{"formula": "HgCaOSe", "sg": "P3m1", "xc": "MACE-MPA-0 (machine-learned potential)", "shear modulus (Hill average) [GPa]": 6.02, "Young's modulus (Hill average) [GPa]": 17.37, "elastic constant C11 [GPa]": 74.41, "elastic constant C12 [GPa]": 46.63, "elastic constant C13 [GPa]": 37.14, "elastic constant C33 [GPa]": 69.40}
{"formula": "ReSSe", "sg": "R3m", "xc": "PBE+D3(BJ)", "formation energy [eV per atom]": -0.3}
{"formula": "CaMgB8", "sg": "Pmn2_1", "case": "-1% biaxial strain in the (001) plane", "xc": "DFT (PBE)", "energy relative to the unstrained cell [meV/atom]": 2.057, "mean in-plane stress, positive in tension [GPa]": -3.430}
{"formula": "Ca2CuBiO4", "sg": "P4/mmm", "xc": "PW91", "density of states within about 0.2 eV of the Fermi level [states/eV per atom]": 0.200}
{"formula": "Eu2ZnGe3", "sg": "P-3m1", "xc": "PBE+U", "magnetic moment [μB per atom]": 0.0}
{"formula": "ordered H2Mg0.5Cd0.5O2", "case": "nanosheet, +2% biaxial strain in its plane", "xc": "DFT (r2SCAN)", "ionization energy [eV]": 4.5}
{"formula": "ordered Hf0.5Ti0.5SeTe", "sg": "P2/m", "xc": "DFT (PBEsol)", "volume [Å³ per atom]": 25}
{"formula": "ordered Zr1.5Ti1.5InC", "sg": "P-4m2", "case": "+1.5% biaxial strain in the (001) plane", "xc": "DFT (r2SCAN)", "theoretical band gap [eV]": 0.0}
{"formula": "ZrSnS3Se", "sg": "P3m1", "case": "at 1.5 GPa", "xc": "PBE+D3(BJ)", "lattice constant a [Å]": 3.649, "lattice constant c [Å]": 11.45, "density [g/cm³]": 4.846, "mean distance to the nearest neighbour [Å]": 2.577, "shortest distance from Se to its first shell of neighbours [Å]": 2.679, "longest distance from Se to its first shell of neighbours [Å]": 2.679}
{"formula": "PtS2", "case": "sheet", "xc": "DFT (PBEsol)", "theoretical smallest direct gap [eV]": 1.841}
{"formula": "4H-silicon carbide", "sg": "P6_3mc", "observed": "SiC (cubic, F-43m): smallest direct gap = 6.0 eV (300 K)", "xc": "HSE06@PBE", "theoretical smallest direct gap [eV]": 4.414}
{"formula": "CuZnCl4", "sg": "P-4m2", "xc": "DFT (r2SCAN)", "density of states within about 0.2 eV of the Fermi level [states/eV per atom]": 0.448, "spin polarisation near the Fermi level [%]": -94.40, "largest spin moment on one atom [μB]": 0.544}
{"formula": "brookite titanium dioxide", "sg": "Pbca", "observed": "band gap = 3.0 eV (brookite)", "xc": "PBE+U", "theoretical band gap [eV]": 2.7}
{"formula": "RbCaInP2", "sg": "P-4m2", "case": "+2.4% biaxial strain in the (001) plane, other dimensions held", "xc": "PBEsol+D3(BJ)", "theoretical smallest direct gap [eV]": 0.904}
{"formula": "WVS3Te", "sg": "Pmn2_1", "xc": "PBE+D3(BJ)", "lattice constant a [Å]": 3.245, "lattice constant b [Å]": 5.590, "lattice constant c [Å]": 12.37, "density [g/cm³]": 6.788, "mean distance to the nearest neighbour [Å]": 2.419}
{"formula": "ZrPtS4", "case": "nanosheet, -0.8% uniaxial strain along a shortest lattice vector", "xc": "DFT (PBE)", "electron affinity [eV]": 5.2}
{"formula": "ordered Mo0.25W0.75S2", "sg": "Imm2", "case": "-1.2% uniaxial strain along [001]", "xc": "PBE+D3(BJ)", "energy relative to the unstrained cell [meV/atom]": 1.967, "uniaxial stress, positive in tension [GPa]": -2.914}
{"formula": "SrZrN2", "sg": "R-3m", "xc": "DFT (PBEsol)", "elastic constant C33 [GPa]": 344.6, "elastic constant C44 [GPa]": 107.8, "Poisson's ratio (Hill average)": 0.210, "longitudinal speed of sound in a polycrystal [km/s]": 7.282, "transverse speed of sound in a polycrystal [km/s]": 4.409, "elastic Debye temperature [K]": 597.9}
{"formula": "CaOsO3", "sg": "I4/mcm", "case": "+0.75% uniaxial strain along [110]", "xc": "DFT (PBE)", "lattice constant a [Å]": 5.627, "lattice constant c [Å]": 7.637, "density [g/cm³]": 7.644, "mean distance to the nearest neighbour [Å]": 2.067, "shortest distance from Ca to its first shell of neighbours [Å]": 2.376, "longest distance from Ca to its first shell of neighbours [Å]": 2.377}
{"formula": "ReSTe", "sg": "F-43m", "xc": "DFT (r2SCAN)", "remark": "without LO-TO splitting", "highest zone-center phonon [cm⁻¹]": 449}
{"formula": "Ag2Na2Cl3Br", "sg": "Pmm2", "case": "+2.4% biaxial strain in the (001) plane", "xc": "DFT (PBE)", "energy relative to the unstrained cell [meV/atom]": 3.248, "mean in-plane stress, positive in tension [GPa]": 1.015}
{"formula": "In2CO", "sg": "R-3m", "xc": "DFT (PBEsol)", "formation energy [eV per atom]": 0.0}
{"formula": "AlGaN2", "sg": "Pmc21", "xc": "DFT-LDA", "remark": "doubtful: it includes the strain energy of another functional's geometry", "formation energy [eV per atom]": -1.4}
{"formula": "Nb3W3Zn4", "sg": "Amm2", "case": "-1.2% biaxial strain in the (010) plane", "xc": "PET-OMat-S (machine-learned potential)", "energy relative to the unstrained cell [meV/atom]": 4.820, "mean in-plane stress, positive in tension [GPa]": -4.124}
{"formula": "MoCr3O8", "sg": "Cmmm", "case": "at 3 GPa", "xc": "DFT (r2SCAN)", "magnetic moment [μB per atom]": 0.7}
{"formula": "YScSi2O7", "sg": "C2", "xc": "HSE03", "theoretical band gap [eV]": 6.4}
{"formula": "B3AlN2P2", "sg": "P3m1", "xc": "PET-OMat-S (machine-learned potential)", "volume [Å³ per atom]": 10}
{"formula": "geikielite (magnesium titanate)", "xc": "DFT (PBEsol)", "remark": "doubtful", "hole mass (harmonic mean over directions) [m_e]": 2.225}
{"formula": "B2Al3P4As", "sg": "R3m", "xc": "DFT (PBEsol)", "lowest optical phonon at the zone centre (negative if imaginary) [cm⁻¹]": 58.23}
{"formula": "W4N3", "sg": "I4/mmm", "xc": "SevenNet-0 (machine-learned potential)", "lowest optical phonon at the zone centre (negative if imaginary) [cm⁻¹]": -366.1}
{"formula": "half-Heusler HfPtGe", "sg": "F-43m", "xc": "DFT (PBE)", "remark": "doubtful", "mean electronic relative permittivity": 17.64, "long-wavelength refractive index (mean over directions)": 4.200}
{"formula": "ordered Ga0.5Al0.5BAs2", "sg": "Pmm2", "xc": "DFT (r2SCAN)", "remark": "doubtful", "density of states within about 0.2 eV of the Fermi level [states/eV per atom]": 0.350}